Simulation summary

Q: What does r2SCAN give for ThAlGeSi (Cmcm)?
A: The density is 7.47 g/cm³, the energy above competing phases is 90 meV/atom, the cohesive energy is 4.95 eV/atom and the states at Fermi level is 0.49 per eV per atom.

Q: What does r2SCAN give for rhombohedral TlAsF6 (No. 148)?
A: The density is 5.39 g/cm³, the energy above competing phases is -175 meV/atom and the cohesive energy is 3.61 eV/atom.